Crystal & Symmetry & Case & Theory & Result & observed \\
\hline
rhombohedral Sn$_2$GaHgO$_6$ & R3 & +1% biaxial strain in the (0001) plane & PBEsol & average DOS within approximately ±0.2 eV of the Fermi level 0.112 states/eV per atom; E$_{strain}$ 2.160 meV/atom; mean in-plane stress σ$_∥$ (positive = tensile) 2.991 GPa & - \\
monoclinic PdPt$_3$Si$_4$ & Pm & +2.25% biaxial strain in the (010) plane & PET-OMAD-S (machine-learned potential) & E$_{strain}$ 7.853 meV/atom; mean in-plane stress σ$_∥$ (positive = tensile) 3.671 GPa & - \\
GeI4 & P-43m & - & LDA & lowest optical phonon frequency at Γ (imaginary shown as negative) 40.78 cm^-1 & - \\
tetragonal ordered In$_{0.5}$Al$_{0.5}$Sb & P-4m2 & -2.25% biaxial strain in the (001) plane & RPBE+D3 & volume 31.9 A^3/atom & - \\
monoclinic CrAgSrF$_7$ & C2 & - & r²SCAN & net magnetic moment μ 0.30 μ_B/atom & - \\
trigonal ordered WS$_{0.5}$Se$_{1.5}$ & P3m1 & - & r2SCAN+D3(BJ) & volume 19.8 A^3/atom & - \\
triclinic H$_{12}$CuGeN$_2$O$_6$ & P-1 & - & r²SCAN & directional harmonic mean hole mass ⟨1/m$_h$*⟩⁻¹ 2.124 m₀; highest spin magnetic moment among all atomic sites 0.658 μB & - \\
zinc-blende GaP & F-43m & - & GW (G₀W₀@LDA) & calculated lowest direct band-gap energy E$_{dir}$ 2.655 eV & smallest direct gap 2.88 eV (0 K, optical absorption) \\